First-principles data

Q: What does SevenNet-l3i5 (machine-learned potential) give for Al5Co2NiRu2 (R-3m, no. 166)?
A: The mean atomic volume is 12.5 Å^3/atom.